Simulation summary

a 5-atom Ag cluster on bare MgO(100) (unreacted with the surface) was studied in GGA-PBEsol (remark: the same calculation in r2SCAN+rVV10 missed its lab check), where its energy of the heaped or upright form less the flat-lying form equals -0.07 eV.

the gas-phase ion-pair formation e⁻ + 4-NCC6H4NH2 → C7H5N2⁺ (SMILES N#Cc1ccc([NH])cc1) + H⁻ + e⁻ (parent molecule: 4-aminobenzonitrile) was studied in CCSD(T)//ωB97X-D3(BJ) (remark: not checked against measurements), where its thermochemical threshold energy at 0 K equals 11.77 eV.

Within r²SCAN, an O atom (bonded to 3 In and 1 Zn; 3.18 Å from the defect) at an O vacancy (charge 0; the missing O was bonded to 1 In, 1 Ga and 2 Zn; nearest metals Ga at 1.7 Å, Zn at 1.9 Å, Zn at 2.0 Å, In at 2.9 Å and Ga at 3.2 Å) in amorphous In-Ga-Zn oxide (In:Ga:Zn = 4:2:3) (remark: not checked against measurements; a learned potential made the glass; with the core hole its sign may differ) is found to have an initial-state O 1s binding-energy shift (relative to its element's mean in the defect-free film) of 0.15 eV and an initial-state O 1s binding-energy shift (relative to the same atom without the defect) of 0.00 eV.

Ni substituting for Al at the (101)[010] symmetric tilt grain boundary in θ-CuAl2 (one solute atom per 0.92 nm²) was studied in r²SCAN (remark: not checked against measurements; a lower structure of the clean boundary exists), where its Rice-Wang change in the work of separation per solute atom (negative if embrittling) (solute left where the cleavage finds it) equals 0.81 eV, its change in the work of separation per area (solute left where the cleavage finds it) equals 0.14 J/m² and its free-surface segregation energy from a substitutional site in bulk CuAl2 (negative if bound) (solute left where the cleavage finds it) equals -0.04 eV.

Within r²SCAN, a freestanding 3.08 nm (111) film of metallic rhodium (Rh) (Fm3̄m) (14 monolayers) (remark: magnetic here, unlike the bulk, perhaps spuriously; functionals differ widely on its moments) is found to have a largest atomic magnetic moment of 0.28 μB, a lowest atomic magnetic moment (negative if opposed to the largest) of -0.07 μB and a net sum of the atomic magnetic moments (per 14-atom cell) of 0.64 μB.

Within PBE0-D3(BJ)//ωB97X-D3(BJ), gaseous Si(OEt)2 (name: diethoxosilicon) (remark: not checked against measurements; more diffuse functions might bind the anion more; the ion is at best metastable) is found to have an adiabatic electron affinity of -0.08 eV and an anion vertical detachment energy of 0.24 eV.

Within harmonic transition-state theory on RPBE//rev-vdW-DF2, the reaction MoF2* → MoF* + F* on Mo(110) precovered with 3.6 F per nm² (1.12 nm² cell) is found to have a log10 of the forward rate constant in s⁻¹ (200 °C) of 2.6, a log10 of the forward rate constant in s⁻¹ (300 °C) of 4.5, a log10 of the forward rate constant in s⁻¹ (400 °C) of 5.8 and a log10 of the backward rate constant in s⁻¹ (300 °C, per site at unit coverages) of 3.9.

Within scalar-relativistic r2SCAN, a two-atom system of uncharged Mn and Pd in free space (lowest electronic state found, unrestricted calculation) is found to have a net number of unpaired spins (0.6 Å apart) of 1, a net number of unpaired spins (0.7 Å apart) of 3, a net number of unpaired spins (0.8 Å apart) of 3, a net number of unpaired spins (0.9 Å apart) of 3, a net number of unpaired spins (1.1 Å apart) of 1 and a net number of unpaired spins (1.2 Å apart) of 1.